Computed values

monoclinic Ta5Ag3 [C2/m], fixed Mo5Ag3 cell; r2SCAN meta-GGA (remark: doubtful: the result may have an error that comes from the set-up or the analysis); mean distance from the Ta site to its first shell of neighbours 2.928 Å
monoclinic TiTa2NiSi4 [Pm]; DFT (PBEsol); mean distance from the Ta site to its first shell of neighbours 2.862 Å